Simulation summary

Q: What does DFT (PBEsol) give for Ge7Si5Sn2 (Imm2) (ordered, space group Imm2, 29% unlike pairs)?
A: The ΔH_f is 0.05 eV atom⁻¹.

Q: What does PET-OMAD-S (machine-learned potential) give for C3Si5 (Pm)?
A: The ΔH_f is 0.13 eV atom⁻¹.

Q: What does DFT (PBE) give for ordered Cd0.25Zn0.75O (P3m1)?
A: The ΔH_f is -1.33 eV atom⁻¹.

Task: estimate the DFT (r2SCAN) result for ordered Bi2Se1.5Te1.5 (Pm) (remark: doubtful: it includes the strain energy of another functional's geometry).
Answer: ΔH_f -0.29 eV atom⁻¹

Q: What does DFT (PBEsol) give for GeHf2O6 (C222)?
A: The ΔH_f is -2.64 eV atom⁻¹.

Task: estimate the PBE+U result for AlMn4O7Sr (Cmc21).
Answer: ΔH_f -2.31 eV atom⁻¹

Q: What does DFT (PBEsol) give for Au2BiIn2 (P3m1)?
A: The ΔH_f is -0.04 eV atom⁻¹.

Task: estimate the DFT (r2SCAN) result for Ta2MoCN2 (P-6m2).
Answer: ΔH_f -0.78 eV atom⁻¹

Task: estimate the DFT (PBEsol) result for ordered In0.6Ga0.4P0.6As0.4 (Imm2).
Answer: ΔH_f -0.24 eV atom⁻¹

Task: estimate the DFT (PBE) result for GaHgOs2Zn4 (R-3m).
Answer: ΔH_f 0.39 eV atom⁻¹

Q: What does PET-OMAD-S (machine-learned potential) give for Ge2NbSi4W2 (C2/m)?
A: The ΔH_f is -0.36 eV atom⁻¹.

Task: estimate the PET-OMAD-S (machine-learned potential) result for ZrSiC2 (P3m1).
Answer: ΔH_f -0.05 eV atom⁻¹

Q: What does PBE+D3(BJ) give for CdMg3O6Zn2 (P3m1) (remark: doubtful: it includes the strain energy of another functional's geometry)?
A: The ΔH_f is -2.02 eV atom⁻¹.

Task: estimate the MACE-MPA-0+D3(BJ) (machine-learned potential) result for pyrite-type CdO2.
Answer: ΔH_f -0.76 eV atom⁻¹

Task: estimate the DFT (PBE) result for CoZrP2 (P4/nmm).
Answer: ΔH_f -0.97 eV atom⁻¹

Q: What does DFT (PBE) give for CoLi4Tl (Fmmm)?
A: The ΔH_f is 0.01 eV atom⁻¹.

Task: estimate the PET-OMat-S (machine-learned potential) result for Co2PtSi3 (P4/mmm).
Answer: ΔH_f -0.31 eV atom⁻¹

Task: estimate the DFT (LDA) result for ordered Cd0.5Zn0.5S (P-4m2).
Answer: ΔH_f -0.79 eV atom⁻¹

Q: What does PET-OMat-S (machine-learned potential) give for ordered Sc0.5In0.5N (P-3m1)?
A: The ΔH_f is -0.84 eV atom⁻¹.

Task: estimate the PBE+D3(BJ) result for ordered CdS0.4Se0.4Te0.2 (I-4m2).
Answer: ΔH_f -0.61 eV atom⁻¹

Task: estimate the DFT (LDA) result for Sc3MnBC3 (Cm) (remark: doubtful: it includes the strain energy of another functional's geometry).
Answer: ΔH_f -0.50 eV atom⁻¹

Task: estimate the PBE+D3(BJ) result for WPI (P-6m2).
Answer: ΔH_f 0.20 eV atom⁻¹

Q: What does LAK give for AgNaO (I4/mmm)?
A: The ΔH_f is -1.04 eV atom⁻¹.

Q: What does DFT (PBE) give for a freestanding sheet of MoSeTe?
A: The ΔH_f is -0.46 eV atom⁻¹.

Q: What does AM05 give for Bi4PO4Cl (C2/m) (remark: doubtful: it includes the strain energy of another functional's geometry)?
A: The ΔH_f is -0.90 eV atom⁻¹.

Q: What does MACE-MPA-0 (machine-learned potential) give for Mg3ZnO4 (Imm2)?
A: The ΔH_f is -2.47 eV atom⁻¹.

Task: estimate the DFT (PBE) result for ordered Ta0.5Nb0.5Rh3 (P4/mmm) (remark: doubtful: it includes the strain energy of another functional's geometry).
Answer: ΔH_f -0.54 eV atom⁻¹

Q: What does optB88-vdW give for GeN2Zn (P-6m2) (remark: doubtful: it includes the strain energy of another functional's geometry)?
A: The ΔH_f is 0.61 eV atom⁻¹.

Task: estimate the DFT (PBEsol) result for GePbSn2 (I212121).
Answer: ΔH_f 0.13 eV atom⁻¹

Q: What does DFT (PBE) give for Al3As3P2Sb2 (R3m)?
A: The ΔH_f is -0.11 eV atom⁻¹.

Q: What does DFT (PBE) give for InN3ScY (P3m1) (remark: doubtful: it includes the strain energy of another functional's geometry)?
A: The ΔH_f is -1.07 eV atom⁻¹.

Task: estimate the DFT (LDA) result for Pb8S3Se3Te2 (Pm) (remark: doubtful: it includes the strain energy of another functional's geometry).
Answer: ΔH_f -0.46 eV atom⁻¹